Computed values

- α-cristobalite SiO2(101) with 4.9 single silanols per nm², band of the Si-O stretch of OH bonded to Si (mixed with the bend of OH bonded to Si; motion of the slab's own bonds; the lower in wavenumber of 2 such; one mode per cell) at the reacting site after the step Hf-O-H* + SiMe3(NMe2) → Hf-O-SiMe3* + HNMe2 (earlier: HfCl4 binds at O-H and loses Cl as HCl, then H2O replaces the grafted group's Cl with OH, releasing HCl (three times)), 1.6 nm² cell: r2SCAN+rVV10 (remark: not checked against measurements; the product may have lower forms) surface-normal component of the infrared intensity per cell 7.7 km/mol
- Si(100)-(2×1), with one H on each dimer atom, band of the bend of CH bonded to two C (the 5th highest in wavenumber of 9 such; 2 modes per cell) at the reacting site after the step Si-H* + SiPh(OMe)3 → Si-SiPh(OMe)2* + MeOH, 1.2 nm² cell: GGA-PBEsol (remark: not checked against measurements; the product may have lower forms; rough, from few k-points) absolute IR intensity A per cell (E ∥ surface, both directions summed) 0.1 km/mol